formula; symmetry; system; theory; energy of cleavage [J m⁻²]
Ge2SSe; P2_1/c; 2D form, 1-layer-thick film; rev-vdW-DF2; 0.50